We ran r2SCAN+rVV10 on a slab model of the monoclinic ZrO2 (111) surface (P21/c, free-standing, 5 cation layers) (with 1 adsorbed H2O per face in a 49 Å² surface unit cell) (remark: not checked against measurements) and found that its eff. coordination no., cation layer 1 from the surface, avg. of both faces is 5.9, its eff. coordination no., cation layer 2 from the surface, avg. of both faces is 6.6 and its eff. coordination no., cation layer 3 from the surface, avg. of both faces is 6.7.
We ran HISS on an O vacancy near the interface of amorphous ZrO2 on amorphous SiO2 (0.3 Å into the amorphous ZrO2 from interface 1, total charge 0, reaction: the O vacancy + H2 → 2 H on its cations) (remark: one path at one site in one model; the H2 is bound to the site; not checked against measurements) and found that its activation energy for the reverse reaction, Ea,r is 1.49 eV.